HSE06 hybrid DFT predicts that CaRuPb2O6 (R-3) (R-3 order with 50% unlike pairs) has a net magnetization of 0.20 μ_B/atom.

SOGGA11 predicts that MnCrFe2 (Fm-3m) has a net magnetization of 1.22 μ_B/atom.